compound, space group, functional, share of the equilibrium shape on {001} [%]
Nb₅Pd₄P₄, I4/m, r2SCAN, 2.8
La₄Bi₂O, P4/nmm, r2SCAN+rVV10, 29.8
Ti₄NbNi₄P₄, I4/m, r2SCAN, 3
Nb3P, P42/n, r2SCAN, 2.7